Computed values

## the reaction HI* → H* + I* on Cu(111)
optB88-vdW//rev-vdW-DF2 results
remark: not checked against measurements
reaction energy E_rxn, non-interacting separate adsorbates: -1.54 eV

## α-cristobalite SiO₂(101) surface with 4.9 single silanol groups per nm², Cl atom (in Cl2HHfSe; bonded to Hf; one of 2 alike) of the adsorbed product of the step O-HfCl3* + H2Se → O-HfCl2(SeH)* + HCl (earlier: HfCl4 binds at O-H and loses Cl as HCl), at a coverage of 0.61/nm²
PBEsol ΔSCF on r2SCAN+rVV10 geometries results
remark: its lab check passed, but had no case like this; the product may have lower forms
Cl 2p3/2 core-electron binding energy (CEBE) from the adsorbate-free substrate's vacuum level on a scale anchored to one measured line: 204.66 eV

## reduced-density amorphous InGaZnO₄ (ρ = 5.24 g cm⁻³), Ga atom (bonded to 4 O at 1.79 to 1.91 Å), melt-quench model no. 8, without defects
DFT-r2SCAN results
remark: such values missed their lab check; a learned potential made the glass
⁷¹Ga quadrupole coupling C_Q (eQV_zz/h): -22.0 MHz
quadrupolar asymmetry parameter ηQ: 0.53

## NH₂/NH-terminated a-Si₃N₄ (4.3 NH₂ nm⁻², 4.3 NH nm⁻²), Si atom (bonded to H and 3 Cl, and to N of the surface) of intact adsorbed SiHCl3, at a coverage of 0.86/nm²
PBEsol ΔSCF on r2SCAN+rVV10 geometries results
remark: not checked against measurements; one small patch, and a learned potential made the glass; the surface is metastable, as it has a lower form
Si 2p3/2 binding energy shift vs. gaseous SiHCl₃ (reference Si bonded to H and 3 Cl): -2.73 eV

## bare Mo(110), reaction Mo(PhEt)2 → C16H19Mo* + H* (by C-H scission; Mo(PhEt)2 = bis(ethylbenzene)molybdenum) at a full inhibitor layer of (dimethylamino)trimethylsilane (bound by SiMe3(NMe2) → SiC5H14N* + ½ H2; 2.0 per nm²), 1.54 nm² cell
optB88-vdW//r2SCAN+rVV10 results
remark: not checked against measurements; a structure isn't fully relaxed; an unconfirmed saddle
ETS − E(separated reactants): 0.57 eV
increase in TS energy caused by the inhibitor, relative to the uninhibited surface, each at its best site: 3.44 eV

## bare W(110), inhibitor layer of pinacolborane (bound by HBpin → BC6H12O2* + ½ H2), 1.48 nm² cell
RPBE//r2SCAN+rVV10 results
remark: r2SCAN+rVV10 missed its lab check on layers' densities and losses; this form may be reached only by further steps
maximum coverage before sites run out or added molecules gain over 1.9 eV less than the first: 2.0 molecules per nm²

## gas-phase reaction HCOOH → CO2 + H2
RPBE//PBE0-D3(BJ) results
remark: the same calculation in ωB97M-V missed its lab check on main-group barriers
enthalpy barrier at 298 K for one step: 245.1 kJ/mol

## fcc Ir (Fm-3m), Re migration by the vacancy mechanism, path: the lowest for long-range travel, on Ir's site, paired with a vacancy of Ir
RPBE results
migration barrier: 3.19 eV

## interstitial H near the interface of amorphous SiO2 on amorphous InGaZnO4, 4.1 Å into the amorphous SiO2 from interface 2, bonded to 1 O at charge +1, bonded to 1 Si at charge -1
HISS results
remark: one site in one model; shallow levels aren't counted
q for E_VBM ≤ EF ≤ E_CBM in a-InGaZnO₄: 1 e

## gaseous MoHI2
ωB97M-V//PBE0-D3(BJ) results
energy of the broken-symmetry doublet relative to the quartet: 63.6 kJ/mol

## elementary step CHCHC(CHC)CHCH* + O* → CHCHC(CHC)CHC* + OH* on Ni(111)
harmonic transition-state theory on optB88-vdW//rev-vdW-DF2 results
remark: the same calculation in rev-vdW-DF2 missed its lab check on barriers
common logarithm of the rate constant of the forward reaction in s⁻¹ per site, at 200 °C and unit coverages: -0.6
common logarithm of the rate constant of the forward reaction in s⁻¹ per site, at 300 °C and unit coverages: 1.8
common logarithm of the rate constant of the forward reaction in s⁻¹ per site, at 400 °C and unit coverages: 3.6
log10 of the reverse rate coefficient in s⁻¹ per surface site at 300 °C, for unit coverages of the reacting species: 3.2

## gas-phase electron-impact dissociative ionization e + NO₃ → NO₂⁺ + O + 2e, parent molecule: the neutral radical of the nitrato ligand
PBE0-D3(BJ)//ωB97X-D3(BJ) results
remark: not checked against measurements
thermochemical onset at 0 K: 11.91 eV

## bare Ru(0001), intact adsorbed HfCp2Me2, coverage 0.99 per nm²
r2SCAN on r2SCAN+rVV10 geometries results
remark: at best metastable, as a reacted form is lower
surface work function in the presence of the adsorbate: 3.77 eV

## Ga dangling bond (backed by three As) with added H near the interface of HfO2 on GaAs(110), 0.9 Å beneath interface 1 in GaAs, upper (110) GaAs–HfO₂ interface
HISS results
remark: one site in one model; a lower structure may be missing; not checked against measurements
passivation energy referenced to molecular H₂ (negative = exothermic, EF at mid-gap of GaAs): -0.52 eV

## amorphous oxide of In and Ga in the atomic ratio 1:1, Ga atom (bonded to 5 O at 1.85 to 2.34 Å), melt-quench model no. 2, without defects
DFT-r2SCAN results
remark: such values missed their lab check; a learned potential made the glass
⁷¹Ga quadrupole coupling C_Q (eQV_zz/h): 13.5 MHz
quadrupolar asymmetry parameter ηQ: 0.86

## O atom loss from gaseous TeOCl₂ to form TeCl₂
r2SCAN-D4//ωB97X-D3(BJ) results
remark: not checked against measurements
bond dissociation energy (BDE) at 0 K: 3.96 eV

## gas-phase reaction W(CO)5(PMe3) → W(CO)4(PMe3) + CO
a collision-limit estimate on ωB97M-V//PBE0-D3(BJ) results
remark: not checked against measurements
log10 of an upper bound on the high-pressure rate constant in s⁻¹ at 200 °C: -2.8
log10 of an upper bound on the high-pressure rate constant in s⁻¹ at 300 °C: 0.8
log10 of an upper bound on the high-pressure rate constant in s⁻¹ at 400 °C: 3.4

## Ti(NMe2)4 adsorbed on bare NiAl(110), intact molecule, surface coverage 1.08 nm^-2
r2SCAN+rVV10 results
remark: this method missed its lab check
adsorption energy (negative if bound): -1.77 eV

## free pair of neutral cobalt and tantalum atoms, lowest-lying state found, unrestricted orbitals
scalar-relativistic r2SCAN results
⟨S²⟩ at 0.7 Å: 6.00
⟨S²⟩ at 0.8 Å: 2.19
⟨S²⟩ at 0.9 Å: 2.18
⟨S²⟩ at 1 Å: 2.21
⟨S²⟩ at 1.1 Å: 2.22
⟨S²⟩ at 1.2 Å: 1.27

## 4H-carborundum (P6₃mc), substitutional Zr on the C site, 2a site, CN = 4 (Si), d_avg = 1.89 Å
DFT-HSE06 results
shortest Zr–C separation, defect charge +4: 2.34 angstrom
displacement of Zr from the lattice site in charge state +4: 1.07 angstrom
shortest Zr–Si separation, defect charge +3: 2.34 angstrom
displacement of Zr from the lattice site in charge state +3: 1.03 angstrom
shortest Zr–Si separation, defect charge +2: 2.32 angstrom
displacement of Zr from the lattice site in charge state +2: 0.95 angstrom

## Si₄O₅N₂ with an amorphous structure, one Ar atom, at the migration bottleneck of one glass model, inside a ring with 7 Si, 3 N and 4 O members, centred 2.16 Å from the nearest atom before gas insertion, tightest contact 2.50 Å from guest Ar to host O
r2SCAN+rVV10 results
remark: not checked against measurements; a learned potential made the glass
activation energy of permeability (peak of the lowest-barrier path across the glass, gas-phase reference): 2.52 eV
diffusion energy barrier ΔE_diff (top of the easiest pathway through the glass, with the lowest-energy site as zero): 2.55 eV
ZPE-corrected minus uncorrected permeation barrier: 0.03 eV

## trivalent silicon defect bonded to three oxygen atoms near the interface of SiO₂ on the polar faces of 4H-SiC, 4.6 Å into the amorphous SiO2 from interface 1, the Si face, (0001), of 4H-SiC against SiO2, total charge 0, reaction: Si• + H2O → Si-OH + H
r2SCAN+rVV10 results
remark: one path at one site in one model; not checked against measurements
initial-state energy, EIS, with the lone neutral dangling bond and H₂O in the gas phase as the energy zero: -0.45 eV
final-state energy on the reaction path, measured from the unreacted neutral dangling bond and isolated H₂O: -0.94 eV

## elementary step Al(CH₃)₃I* → Al(CH₃)₂I* + CH₃* on Al-terminated γ-phase TiAl(110)
rev-vdW-DF2 results
remark: this method missed its lab check; only an estimate, as no saddle converged; a reactant or product has no intact minimum; further bonds break past the saddle
transition-state energy relative to the adsorbed reactant: 0.42 eV

## polar orthorhombic (Pca21) ZrO2 with Ge on 3.12% of the cation sites, stress-free, one quasi-random Zr31GeO64 cell, uniform polarization reversal through the tetragonal structure
HSE06 on r2SCAN+rVV10 geometries results
remark: not checked against measurements
polarization switching barrier: 19.6 meV per formula unit